[binary-encounter-Bethe (BEB) theory on Hartree-Fock orbitals with an ωB97M-V threshold] gaseous Ti(SH)3, name: tris(sulfanyl)titanium (remark: not checked against measurements; its ionization threshold is unsure; Hartree-Fock's electronic state may differ from DFT's): total ionization cross section at an incident electron energy of 10 eV = 0.454 Å², total ionization cross section at an incident electron energy of 12 eV = 1.44 Å², total ionization cross section at an incident electron energy of 15 eV = 3.83 Å², total ionization cross section at an incident electron energy of 20 eV = 7.75 Å², total ionization cross section at an incident electron energy of 30 eV = 12.2 Å², total ionization cross section at an incident electron energy of 50 eV = 15.2 Å²